Computed values

Cu₂HgSnTe₂Se₂ [C2, #5] | r2SCAN | G: 21 GPa | Young's modulus E: 56 GPa
TiAl3-type Pd₃In | r2SCAN | G: 48 GPa | Young's modulus E: 131 GPa
IrCuGe₂₄Si₃₂P₆ [P1, #1] | r2SCAN | G: 55 GPa | Young's modulus E: 136 GPa
Er₂CoSn₆ [Cmmm, #65] | r2SCAN+rVV10 | G: 48 GPa | Young's modulus E: 118 GPa
VSe₂I₂ [C2/m, #12] | r2SCAN+D4 | G: 11 GPa | Young's modulus E: 27 GPa
PmNiGa₃ [I4mm, #107] | r2SCAN | G: 50 GPa | Young's modulus E: 129 GPa
CdGa4Sb4S [R3m] | r2SCAN+rVV10 | G: 31 GPa | Young's modulus E: 78 GPa
Pr₄SbTe₃ [I4/mmm, #139] | r2SCAN | G: 28 GPa | Young's modulus E: 72 GPa
Zr10In3Sb3 [P-62m] | r2SCAN+rVV10 | G: 56 GPa | Young's modulus E: 144 GPa
PrAsO₃ [P2₁/m, #11] | r2SCAN | G: 49 GPa | Young's modulus E: 129 GPa
RbPt₅Ge₃ [Cmcm, #63] | r2SCAN | G: 44 GPa | Young's modulus E: 118 GPa
Cu3SbSe4 [I-42m] | r2SCAN+rVV10 | G: 23 GPa | Young's modulus E: 63 GPa [experiment: shear modulus = 19 GPa (298 K), Young's modulus = 53 GPa (298 K)]
Zn2InPN4 [Pc] | r2SCAN+rVV10 | G: 86 GPa | Young's modulus E: 223 GPa
PtGaGe [F4̄3m, #216] | r2SCAN | G: 24 GPa | Young's modulus E: 68 GPa
Er₂Zr₃Sn₄ [P2₁/c, #14] | r2SCAN | G: 54 GPa | Young's modulus E: 136 GPa
Y₂NiInGe₅ [Amm2, #38] | r2SCAN | G: 48 GPa | Young's modulus E: 121 GPa
SmRh₃C [Pm3̄m, #221] | r2SCAN | G: 76 GPa | Young's modulus E: 202 GPa
TbAl₃ [R3̄m, #166] | r2SCAN | G: 57 GPa | Young's modulus E: 138 GPa
LaCu3Ni4O12 [Im-3] | r2SCAN | G: 98 GPa | Young's modulus E: 255 GPa
La₃Pd₄Zn₄ [Immm, #71] | r2SCAN | G: 19 GPa | Young's modulus E: 54 GPa
Cu2Ga2TeSe3 [C2] | r2SCAN+rVV10 | G: 31 GPa | Young's modulus E: 80 GPa
Hf₅Ge₂Sb₂ [Cmce, #64] | r2SCAN | G: 48 GPa | Young's modulus E: 128 GPa
Sc3Fe7B2 [R-3m] | r2SCAN | G: 89 GPa | Young's modulus E: 222 GPa
RbBi₅Nb₄O₁₈ [Cm, #8] | r2SCAN+rVV10 | G: 50 GPa | Young's modulus E: 119 GPa
LiZrGa₂ [P4/mmm, #123] | r2SCAN | G: 68 GPa | Young's modulus E: 162 GPa
Ag₂InGaTe₂Se₂ [C2, #5] | r2SCAN | G: 15 GPa | Young's modulus E: 41 GPa
Mg₃Si₂ [P4/mbm, #127] | r2SCAN | G: 39 GPa | Young's modulus E: 98 GPa
NiAs-type TiAs | PBEsol | G: 71 GPa | Young's modulus E: 179 GPa
BaPb3 [P63/mmc] | r2SCAN | G: 14 GPa | Young's modulus E: 35 GPa
MgMnAlO₄ [Imma, #74] | r2SCAN | G: 75 GPa | Young's modulus E: 198 GPa
Na₂GeS₃ [P2₁/c, #14] | r2SCAN | G: 13 GPa | Young's modulus E: 32 GPa
Y2TiN [Immm] | r2SCAN+rVV10 | G: 50 GPa | Young's modulus E: 125 GPa